DFT results

Calculations on calcium and molybdenum co-doped tetragonal-phase ZrO2 (P42/nmc), at 6.25% and 6.25% of cation sites, respectively (stress-free, one quasi-random Zr28Ca2Mo2O64 cell) with DFT (LDA) (remark: not checked against measurements) yield a min(a_pc, b_pc, c_pc) of 5.038 Å, an intermediate pseudo-cubic cell parameter of 5.084 Å and a longest pseudocubic axis of 5.098 Å.

Calculations on polar orthorhombic (Pca21) ZrO2 with uncompensated vacancies on 3.12% of the O sites (clamped to the polar phase's (111) plane at -2% biaxial strain, in its own lowest orientation, Zr32O62 cell) with DFT-PBEsol (remark: not checked against measurements) yield a min(a_pc, b_pc, c_pc) of 5.015 Å, an intermediate pseudo-cubic cell parameter of 5.016 Å and a longest pseudocubic axis of 5.204 Å.